Calculated properties

In5NP3As (space group Imm2) by r²SCAN+D3(BJ) (remark: doubtful: the gap is so narrow that the bands may be inverted) → conduction-band effective mass 0.03 m₀